First-principles data

beta-cristobalite silica (space group Fd-3m), biaxially strained by -0.5% in the (111) plane
functional: WC
calculated electronic band gap: 5.58 eV
measured: unstrained SiO2 (quartz, P3121): band gap 9.3 eV (single crystal, 298 K, indirect)

Cu (space group Fm-3m)
functional: DFT-PBEsol
compression modulus: 165 GPa
measured: bulk modulus 133 GPa (fcc)

VSnS4 (space group P-3m1), uniaxial strain ε = -2% along [1-100]
functional: PBE+D3(BJ)
V/N: 19.4 Å³ per atom

PbFI, freestanding sheet, strained +0.75% along both in-plane axes
functional: DFT-PBE
ionisation energy: 6.60 eV

Ag3Sb (space group Pmm2)
functional: DFT (r2SCAN)
electronic density of states near the Fermi level (within about 0.2 eV): 0.283 states/eV per atom
mean Fermi velocity ⟨vF⟩: 9.391 10⁵ m/s

CsCl-type PdIn, uniaxial strain ε = -1.5% along [001]
functional: PET-MAD-S 1.6 (machine-learned potential)
lowest optical phonon frequency at Γ (imaginary shown as negative): 131.2 1/cm

MgZnAsF (space group P3m1), P = 4 GPa
functional: SevenNet-0 (machine-learned potential)
V/N: 19.6 Å³ per atom

C, sheet, +1% uniaxial strain in its plane, at right angles to a shortest lattice vector
functional: GFN1-xTB (tight binding)
calculated electronic band gap: 0.00 eV

half-Heusler niobium iron antimonide
functional: hybrid DFT (HSE06)
calculated Eg (direct): 2.005 eV

Mg3FeSi2O8 (space group Pmc2_1), biaxially strained by +1% in the (001) plane
functional: DFT (r2SCAN)
V/N: 10.6 Å³ per atom

Sn2Si4C5Ge (space group P3m1), biaxially strained by +1% in the (0001) plane
functional: rev-vdW-DF2
electronic density of states near the Fermi level (within about 0.4 eV): 0.169 states/eV per atom
energy relative to the unstrained structure: 3.169 meV per atom
average in-plane normal stress (+ tensile, − compressive): 3.590 GPa

Mn3Ir (space group P6_3/mmc), -2.25% strain along [1-100], no Poisson relaxation
functional: DFT-PBE
mean nearest-neighbor separation: 2.437 Å
minimum first-shell coordination distance d_min of Mn: 2.402 Å
maximum first-shell Mn–neighbour separation r_max: 2.746 Å

TiWO5 (space group Pm), using the ZrWO5 cell parameters
functional: DFT-PBEsol
mean nearest-neighbor separation: 1.862 Å
mean distance d_avg of the 5 nearest atoms from the Ti site: 2.003 Å

Ge2S3Se, freestanding sheet, using the Sn2S3Se cell parameters
functional: rSCAN
calculated electronic band gap: 0.75 eV

Hf2NbCN2 (space group Imm2)
functional: DFT-PBEsol
V/N: 11.3 Å³ per atom

Sn3C2Ge (space group P3m1), biaxially strained by -2.4% in the (0001) plane
functional: revPBE+D3(BJ)
average in-plane normal stress (+ tensile, − compressive): -4.233 GPa

ScAlO3 (space group R32), at 4 GPa
functional: DFT-PBEsol
volume change: -1.820 %

AgPNCl (space group R3m)
functional: rev-vdW-DF2
calculated electronic band gap: 0.00 eV

Zr2Fe (space group I4/mcm), +1.5% strain along [100], no Poisson relaxation
functional: DFT (r2SCAN)
lowest optical phonon frequency at Γ (imaginary shown as negative): 74.03 1/cm

Hf2Ti3CN4 (space group R3m), +1.5% shear strain between [0001] and [1-100]
functional: DFT-PBE
mean nearest-neighbor separation: 2.168 Å
minimum first-shell coordination distance d_min of C: 2.156 Å
maximum first-shell C–neighbour separation r_max: 2.237 Å

MoSe2 (molybdenum diselenide), freestanding sheet, strained -1% along both in-plane axes
functional: DFT-PBEsol
energy relative to the unstrained structure: 3.161 meV per atom
average in-plane stress (tensile positive): -1.500 N/m

In5GaAs6 (space group P-4m2)
functional: PET-MAD-S 1.6+D3(BJ) (machine-learned potential)
E_form: -0.37 eV atom⁻¹

NaLiAl2O4 (space group C2/m)
functional: DFT-PBEsol
Debye temperature (elastic): 856.7 K

LaRe3Si2 (space group P6/mmm)
functional: DFT-PBEsol
calculated density: 12.25 g/cm3
mean nearest-neighbor separation: 2.644 Å
length of lattice vector a: 5.415 Å
unit-cell parameter c: 4.023 Å
mean distance d_avg of the 4 nearest atoms from the Re site: 2.548 Å